Computed values

formula; case; method; remark; result
gas-phase reaction Ta(nPr)F4 → TaHF4 + propene; -; PBE0-D3(BJ); not checked against measurements; "enthalpy of reaction at 298 K 140.2 kJ mol⁻¹; reaction entropy at a temperature of 298 K and a pressure of 1 bar 163 J/(mol K)"
the reaction Ru(dmpd)2(g) + 7 HCHO(g) → Ru(s) + 7 C2H2(g) + 7 CO(g) + 11 H2(g); dmpd: 2,4-dimethylpentadienyl; RPBE//rev-vdW-DF2; this method missed its lab check, putting depositions too far uphill; "reaction energy from total electronic energies 17.97 eV; free energy change of the reaction at 200 °C, 1 bar of each gas 3.77 eV; free energy change of the reaction at 300 °C, 1 bar of each gas 1.36 eV; free energy change of the reaction at 400 °C, 1 bar of each gas -1.07 eV"